Calculated properties

We ran rev-vdW-DF2 on SiH4* scission to SiH3* + H* over Ni-terminated δ-phase Ni2Si (100) (lattice axes b < a < c) carrying 2.9 preadsorbed PF3 per nm² (1.05 nm² surface supercell) and found that its length of the breaking Si-H bond in the transition state is 2.06 angstrom, its transition-state imaginary-mode wavenumber with immobile slab atoms, sign dropped is 299 1/cm, its net adsorbate charge at the transition state from Bader analysis is 0.07 e and its ZPE difference between transition state and initial state is -0.04 eV. When single layer Ge2STe of SnS type (upper: Ge and S, lower: Ge and Te) (uniform P reversal, clamped lattice, saddle-point structure) is calculated with r2SCAN+rVV10 (remark: not checked against measurements), the smallest Ge-S separation for Ge atoms having 5 neighbors is 2.32 angstrom, the d_max(Ge–S) for 5-coordinated Ge is 3.43 angstrom, the smallest Ge-Te separation for Ge atoms having 5 neighbors is 2.70 angstrom and the d_max(Ge–Te) for 5-coordinated Ge is 3.19 angstrom. We ran PBEsol with a finer k-mesh on r2SCAN+rVV10 geometries on a shorted capacitor of wurtzite Al0.67Sc0.33N (0001) between Mo(110) electrodes (8 cation planes thick, ordered alloy with zigzag chains of the rarer cation, bcc Mo strained to fit the film, single domain, with Si in place of all the outermost cations at its top interface, polarized toward the top interface) (remark: the same calculation in HSE06 missed its lab check) and found that its electron injection barrier at the electrode from which the polarization points away is 0.80 eV, its φBn at the interface where P points from the film into the electrode is 1.72 eV, its hole Schottky barrier height with polarization pointing away from the interface is 2.09 eV and its hole Schottky barrier height with polarization pointing toward the interface is 1.17 eV. We ran r2SCAN on F at a vacancy trap on the Ti sublattice of Ti2CN (I41/amd) (F coordinated by 5 Ti and 1 C, host C displaced from the lattice sites) and found that its minimum F-Ti distance is 2.24 angstrom, its minimum F-C distance is 2.90 angstrom, its d(F–V_C) with the vacancy at the nearest ideal C site is 0.04 angstrom and its distance from F to the nearest Ti vacancy is 2.2 angstrom. We ran r2SCAN on vacancy-mediated migration of Sc in Nb4N3 (I4/mmm) (replacing niobium, with a niobium-site vacancy as its partner) (remark: this method missed its lab check) and found that its activation energy for diffusion with a frozen-in vacancy concentration is 3.68 eV. When a substitutional Os impurity at the Ga site in beta-gallium sesquioxide (charge +2, spin 3/2, on the Ga site with 6 O at a mean 2.00 Å, about Cs symmetry, nucleus: O with 2 Ga at 1.90 to 2.06 Å and 1 Os at 1.92 Å, 1.92 Å from the atom with the most spin, mean of 2 alike) is calculated with HSE06, the ¹⁷O Fermi contact term is -5.30 MHz, the anisotropic ¹⁷O hyperfine coupling constant b (A∥ = a + 2b) is -5.79 MHz, the ¹⁷O quadrupole coupling constant is 4.75 MHz, the asymmetry parameter η is 0.71, the integrated spin magnetization in the atom's Voronoi volume is 0.179 electrons and the integrated s spin density inside the atomic PAW sphere is 0.003 electrons. When an O atom (bonded to 1 Ga and 2 Zn; 2.85 Å from the defect) at interstitial H (charge +1; as a hydroxyl; nearest metals Zn at 2.5 Å, Zn at 2.5 Å, Zn at 2.6 Å, Ga at 3.1 Å and In at 3.6 Å) in amorphous oxide with a metal composition of In:Ga:Zn = 1:3:6 is calculated with r2SCAN (remark: such values missed their lab check; a learned potential made the glass; includes a lasting rearrangement of the glass), the ¹⁷O quadrupole coupling C_Q (eQV_zz/h) is 5.07 MHz and the electric field gradient asymmetry parameter is 0.21. We ran r2SCAN+rVV10 on Zn and Hf co-doped wurtzite GaN (16.7% and 16.7% of cation sites, respectively) ((0001) film biaxially strained by -2%, one Ga32Zn8Hf8N48 SQS, P reversal in 48 f.u., lowest path found, path unconstrained) and found that its saddle-point volume per cation site is 23.92 Å³, its (c/a)_TS is 1.696 and its computed band gap (at the transition state) is 1.77 eV. We ran r2SCAN on diffusion of the interstitial O along the (112)[1-10] symmetric tilt grain boundary in θ-CuAl2 (remark: not checked against measurements; a path might leave an antisite behind) and found that its Em along [1-10] is 1.96 eV, its Em along [11-1] is 1.96 eV, its excess migration barrier over bulk for the easiest direction is 0.60 eV and its migration barrier in the easiest direction minus the bulk's, plus the segregation energy is 0.40 eV. When MoBr2* + H* → MoBr* + HBr* on Si-terminated Mo5Si3(110) is calculated with RPBE//rev-vdW-DF2 (remark: no saddle, and the path may rise further; the top lies below the separated reactants or products), the energy of the highest point on the proposed path relative to the reactants adsorbed separately is 2.10 eV. When the band of the O-H stretch of weakly hydrogen-bonded OH bonded to Si (the higher in wavenumber of 2 such; 2 modes per cell) at the reacting site before the step O-H* + Mo(NMe2)4 → O-Mo(NMe2)3* + HNMe2 on α-cristobalite SiO2(101) with a single-silanol density of 4.9 nm⁻² (1.6 nm² supercell) is calculated with PBEsol, the avg. bond length (stretching bonds) is 0.979 angstrom. When a surface Y atom (bonded to 5 O, and to 2 O of the adsorbate; 1.4 Å below the adsorbate-free surface's top heavy atom) beside reacted hexafluoroacetylacetone (enol) (split into C5HF6O2 (on Y) and H (on O)) on fluorinated (111) surface of cubic bixbyite Y2O3 with 3.1 bridging F atoms per nm² (surface concentration Γ = 0.52 nm⁻²) is calculated with r2SCAN ΔSCF on r2SCAN+rVV10 geometries (remark: its lab check passed, but had no case like this; other products may be lower; less sure for a transition metal in a compound), the ΔBE(Y 3d5/2) vs. the substrate peak is 0.55 eV, the initial-state contribution to the Y 3d5/2 core-level shift relative to the substrate peak is 0.49 eV and the Y 3d5/2 final-state shift vs. the substrate line is 0.06 eV. We ran PBEsol on HSE06 geometries on the La-N pair (La_Zr–N_O) in baddeleyite (zirconium(IV) oxide) (charge +3, spin 1/2, on the O site with 3 Zr at a mean 2.09 Å, about C1 symmetry, nucleus: O with 1 N at 1.34 Å, 2 Zr at 2.19 to 2.44 Å and 1 La at 2.40 Å, 1.34 Å from the atom with the most spin) and found that its ¹⁷O Fermi contact term is -6.44 MHz, its anisotropic ¹⁷O hyperfine coupling constant b (A∥ = a + 2b) is -27.8 MHz, its ¹⁷O quadrupole coupling constant is -10.9 MHz and its integrated spin magnetization in the atom's Voronoi volume is 0.162 electrons. When N on O's site near the interface of amorphous HfO2 on amorphous In3GaZn2O8 (0.5 Å into the amorphous In3GaZn2O8 from interface 1, at a site bonded to 1 Ga + 1 Hf + 1 Zn) is calculated with HSE06 (remark: one site in one model; includes a wider rearrangement of the stack; this method missed its lab check), the effective Hubbard correlation energy U of the defect at charge 0 is 0.59 eV. We ran PBEsol on HSE06 geometries on N on B's site next to interstitial H in h-BN (P63/mmc) (at the measured lattice, charge -2, spin 1/2, about C1 symmetry) and found that its integrated spin density summed over all B sites is 0.07 electrons, its integrated spin density summed over all H sites is 0.02 electrons and its integrated spin density summed over all N sites is 0.90 electrons. When a free-standing HfO2 slab (parent phase: polar orthorhombic Pca21, orientation: (111), cation layers: 2) (polar c axis, 4 O replaced with F (2 F per O) on each face of a 45 Å² surface cell) is calculated with one-shot HSE06 on r2SCAN+rVV10 orbitals and geometries (remark: not checked against measurements; it may have no barrier to the lower form; only metastable; the k-mesh can miss a band edge), the electron affinity from the bulk CBM at the positive polar surface is 4.34 eV and the Eea relative to the bulk conduction-band edge (negatively polarised face) is 4.76 eV. We ran harmonic transition-state theory on rev-vdW-DF2 on the reaction AlClF* → AlF* + Cl* on Al-terminated Ni2Al3(10-11) (remark: this method missed its lab check on barriers) and found that its lg(k_fwd/s⁻¹) at 200 °C is 10.1, its lg(k_fwd/s⁻¹) at 300 °C is 10.6, its lg(k_fwd/s⁻¹) at 400 °C is 10.9 and its log10(k_rev/s⁻¹) at 300 °C, per site at unit coverages is 6.6. When an added F atom (bonded to 1 Si at 1.60 Å; 0.8 Å into the amorphous SiO2 from the interface at the Si face (0001) of 4H-SiC) at a Si dangling bond (backed by three C) with added F (charge 0; at the interface at the Si face (0001) of 4H-SiC) in a stack of nitrogen-containing SiO2 on the ±(0001) surfaces of 4H-SiC is calculated with HSE06 ΔSCF (remark: atoms' shifts narrowly missed their lab check; one small model of the interface), the binding-energy separation between the F 1s core level and the 4H-SiC VBM (calibrated with one measured line) is 684.09 eV. When the reaction TaBr5* → TaBr4* + Br* on Si-terminated TaSi2(10-12) precovered with 6.5 CH3 per nm² (1.53 nm² cell) is calculated with rev-vdW-DF2 (remark: this method missed its lab check on clean surfaces' barriers; the saddle has no imaginary mode on a rigid slab; the surface itself rearranges; the layer rearranges into a higher form than its reference, and a lower one may exist; getting through the layer probably has a higher barrier), the ETS relative to the gas-phase reactant is -0.31 eV. We ran HSE06 on interstitial H near the HfO2/Ga-terminated GaAs(001) interface (4.4 Å into the amorphous HfO2 from interface 2, the lower cation-terminated (001) face of GaAs against HfO2, bonded to 1 O at charge +1, bonded to 2 Hf at charge -1) (remark: one site in one model; shallow levels aren't counted; includes a wider rearrangement of the stack) and found that its charge state with the lowest formation energy at every Fermi level in the GaAs gap is 1 e. We ran HSE06 on Ru on Al's site in alpha-Al2O3 (R-3c) (charge 0, spin 1/2, about C3 symmetry, nucleus: Al with 6 O at 1.85 to 1.97 Å, 2.81 Å from the atom with the most spin, mean of 3 alike) (remark: the isotropic part lacks core polarization) and found that its isotropic ²⁷Al HFCC is 4.95 MHz and its ²⁷Al dipolar hyperfine coupling b (A∥ = a_iso + 2b) is 0.79 MHz. We ran r2SCAN-D4/SMD//B3LYP-D4 on the aqueous oxidation of the Ge-Ge bond of GeH2-Ge on an edge of a ten-atom cage cut from germanium and capped with H, as on a (100) face (a cluster model of germanium) by H2O2 (3 extra explicit waters, c(etchant) = 1 mol/L, oxidation in one step) (remark: this method missed its lab check; B3LYP-D4 and ωB97M-V disagree, so the saddle may be misplaced; ωB97M-V's barriers for Ge and SiGe are far above those from measured etch rates) and found that its ΔG‡ at 25 °C (maximum rise in G from the reactants or any prior minimum) is 104.7 kJ/mol and its decadic logarithm of the Eyring–Polanyi rate per bond in s⁻¹ at 25 °C with etchant at 1 mol dm⁻³ is -5.5. We ran PBEsol on rescaled r2SCAN geometries on an isolated 1.11 nm thick (001) slab of nickel monosilicide (Pnma) (16-atomic-layer slab, Si-terminated on both sides, unrelaxed spacing of 0.59 Å to the subsurface Ni layer, ordered F adlayer of 5.9 atoms/nm² on the top surface) (remark: this method missed its lab check on elements' work functions) and found that its mean work function φ (upper and lower surfaces) is 5.11 eV. When FE Hf0.5Zr0.5O2(111) (Pca2_1) between (111)-oriented rhodium plates with no voltage across them (6 cation planes thick, ordered alloy, fcc Rh strained to fit the film, abrupt single-domain model, polarization counted from cubic fluorite, with 1/2 N added for each outermost cation at its top interface, polarized away from the top interface) is calculated with RPBE on r2SCAN+rVV10 geometries (remark: not checked against measurements), the n-type Schottky barrier shift at the top interface with respect to the stoichiometric case is 0.55 eV. We ran HSE06-D3(BJ) on r2SCAN+rVV10 geometries on monolayer PtS2 on a polar monolayer of α-In2Se3-type Ga2Te3 (2×2 on √3×√3 cells, rotated by 30°, the polar layer strained to fit, as the polar layer's dipole switches from away from PtS2 to toward it) (remark: not checked against measurements) and found that its ΔE per unit area is 1.28 meV/Å^2 and its change in the vacuum-to-vacuum electrostatic potential difference, Δ(φ_above − φ_below) is 1.793 V. We ran r2SCAN+rVV10 on a shorted metal-ferroelectric-metal structure of Pca2_1 ZrO2(001) with W(110) as top and bottom electrodes (8 cation planes thick, bcc W strained to fit the film, abrupt single-domain model, polarization counted from cubic fluorite, with 1/2 O removed and 1/2 N added for each outermost cation at its top interface, polarized toward the top interface, planes counted from the interface that the polarization points away from) (remark: not checked against measurements) and found that its average cation charge from Bader analysis in cation layer 7 is 2.67 e and its average cation charge from Bader analysis in cation layer 8 is 2.26 e. When a surface Ge atom (bonded to 2 Si and Ge, and to C of the adsorbate; 1.9 Å below the adsorbate-free surface's top heavy atom) beside reacted ZnEt2 (split into C2H5ClZn (with Cl from the slab, on Cl) and C2H5 (on Ge)) on Si0.5Ge0.5(100)-(2×1) with the dangling bond of every dimer atom saturated by one Cl (surface concentration Γ = 0.82 nm⁻²) is calculated with HSE06 ΔSCF on r2SCAN+rVV10 geometries (remark: its lab check passed, but had no case like this; one random arrangement of the alloy; a 3p hole stands in for the 3d one; other products may be lower), the Ge 3d5/2 binding energy (referenced to the vacuum level of the adsorbate-free surface, calibrated to one measured line) is 35.11 eV and the ΔBE(Ge 3d5/2) vs. the substrate peak is 0.00 eV. We ran r2SCAN with HSE06 band edges on a substitutional Bi impurity at the Al site in ordered In0.5Al0.5P (P-4m2) (atoms exchanged with reservoirs of the pure elements) (remark: not checked against measurements) and found that its defect formation enthalpy with the Fermi energy at midgap is 2.96 eV and its stable charge state q at midgap EF is 0.00 e. When W diffusion in the Σ9 symmetric tilt grain boundary of fcc Ir with (221) boundary plane and [1-10] tilt axis is calculated with r2SCAN (remark: this method missed its lab check), the activation energy Q for diffusion parallel to [1-10], incl. any defect formation is 3.42 eV, the activation energy Q for diffusion parallel to [11-4], incl. any defect formation is 3.53 eV, the activation energy in the easiest direction minus the bulk value is -1.45 eV and the activation enthalpy of s·δ·Dgb relative to volume diffusion, lowest-energy direction is -1.65 eV. We ran ωB97M-V//ωB97X-D3(BJ) on the gas-phase dissociative electron attachment e⁻ + SeCl(OSiMe3) → Se(OSiMe3)⁻ + Cl (remark: not checked against measurements) and found that its thermodynamic threshold energy at 0 K is 0.62 eV. We ran RPBE on an N dangling bond bonded to three Ga in the HfO2/GaN(0001) interfacial region (1.2 Å into the GaN from interface 2, the N face, (000-1), of GaN against HfO2, total charge 0, reaction: N• + H2 → N-H + H) (remark: one path at one site in one model; the released atom ends up bonded, not free; the products have a lower arrangement; not checked against measurements) and found that its reverse reaction barrier is 2.18 eV and its ΔE_rxn is -1.95 eV. When the removal of one surface atom as SiBr2(g) on bare 2×2-reconstructed Si(111) containing adatoms and rest atoms, following bromine adsorption to 2.6 × 10¹⁴ cm⁻² (surface unit cell of 1.53 nm²) is calculated with HSE06//r2SCAN+rVV10 (remark: not checked against measurements; an upper bound), the ΔE_removal at the most favorable site found, with any ligands drawn from the surface is 4.00 eV.